First-principles data

1. CoIrBeB2 (P4/nmm): r²SCAN volume increase of the magnetic state relative to the nonmagnetic state 0.13 %, magnetic deformation ΣM 0.03 %